When AuTe₂Cl (Cmcm) (DFT-r2SCAN optimised structure, a0 < c0 < b0) is calculated with r²SCAN with spin–orbit coupling + Boltzmann transport with a constant relaxation time (remark: the same calculation in r2SCAN missed its lab check on Hall coefficients for a constant mean free path; without dispersion, so weakly bound layers or chains may lie too far apart; its Fermi surface is small, so slight doping could change this greatly; a component's sign depends on the scattering that is assumed; so anisotropic that a polycrystal's value can lie far from the mean; numerically unsure, as it hardly conducts in one direction), the ordinary Hall coefficient R0 at 295 K in a weak field parallel to a (negative for electron-like carriers) is -255 ×10⁻¹⁰ m³/C, the weak-field ordinary Hall coefficient at 295 K with the magnetic field along the b axis is 165 ×10⁻¹⁰ m³/C, the low-field ordinary Hall coefficient RH at 295 K for B ∥ c is -18.3 ×10⁻¹⁰ m³/C and the ordinary Hall effect (OHE) coefficient averaged over orientations at 295 K (weak field, negative for electrons) is -36.2 ×10⁻¹⁰ m³/C.

When the gas-phase formation of WClF₅ and Al(CH₃)₂F from WF₆ and Al(CH₃)₂Cl via ligand exchange is calculated with ωB97X-D3(BJ) (ωB97X-V for some structures), the molar entropy of the transition structure for elementary step 2 of 2 on the singlet PES relative to the separated reactants (298 K, 1 bar) is -160.9 J/(mol K) and the ΔZPE‡ relative to separated reactants (singlet path, step 2 of 2) is 3.2 kJ mol⁻¹.

We ran r²SCAN+rVV10 on a slab model of the orthorhombic Pca21 ZrO₂ (111) surface (free-standing, 3 cation layers) (polar axis: c, surface substitution: one O by 2 F, substitutions per face: 4, cell area: 46 Å²) (remark: not checked against measurements; it may have no barrier to the lower form; only metastable) and found that its mean bond length of F bound to 1 cation (at the polarization's positive face) is 1.88 Å, its mean Bader charge of F bound to 1 cation (at the polarization's positive face) is -0.65 e, its mean M–(μ_2-F) bond distance on the face with positive bound charge is 2.17 Å, its ⟨q_Bader⟩ of F_2c at the positive polar surface is -0.75 e, its mean M–(μ_3-F) bond distance on the face with positive bound charge is 2.29 Å and its ⟨q_Bader⟩ of F_3c at the positive polar surface is -0.80 e.

When the gas-phase ion-pair formation e⁻ + Al(vinyl)Cl2 → Al(vinyl)Cl⁺ + Cl⁻ + e⁻ is calculated with B2GP-PLYP-D3(BJ)//ωB97X-D3(BJ) (remark: not checked against measurements), the thermochemical threshold at 0 K is 8.50 eV.

When the aqueous equilibrium [Al(C3H2O4)(H2O)4]⁺ + C3H2O4²⁻ ⇌ [Al(C3H2O4)2(H2O)2]⁻ + 2 H2O (ligand, in any protonation state: malonate) is calculated with r²SCAN-D4/SMD//B3LYP-D4 with 12 explicit outer waters (remark: the same calculation in ωB97M-V/SMD missed its lab check; the method's mean absolute error on like measurements is 1.9 log units), the binding constant expressed as log10 K at 25 °C is 7.1.

We ran rev-vdW-DF2//r²SCAN+rVV10 on the etch step (*O)SiF3 + H2O(g) → *OH + SiF3(OH)(g) (H2O breaking the last Si-O back bond) on α-cristobalite SiO2(101) with 4.9 single silanols per nm² (1.63 nm² cell) (remark: r2SCAN+rVV10 missed its lab check on barriers) and found that its activation energy Ea with respect to the adsorbed reactant state is 1.19 eV, its E(TS) − E(separated reactants) is 0.66 eV and its reverse barrier from the adsorbed products is 1.01 eV.

We ran hybrid DFT (HSE06) on Si on Ga's site next to a vacancy of Ga in wurtzite GaN (P63mc) (charge -1, spin 1/2, about C1 symmetry, nucleus: Si with 4 N at 1.69 to 1.81 Å, part of the defect, 5.15 Å from the atom with the most spin) (remark: the isotropic part lacks core polarization) and found that its ²⁹Si HFC Axx (principal value of smallest magnitude) is -0.07 MHz, its median-magnitude eigenvalue of A(²⁹Si) is -0.13 MHz and its ²⁹Si HF tensor principal value Aii (largest in magnitude) is -0.47 MHz.

When polar orthorhombic (Pca21) ZrO2 with Ca on 3.12% of the cation sites and Mo on 3.12% of the cation sites (stress-free, one quasi-random Zr30CaMoO64 cell, lowest unconstrained path found for polarization reversal in 32 formula units) is calculated with DFT (r2SCAN) (remark: not checked against measurements), the energy barrier for polarization reversal is 15.2 meV per formula unit.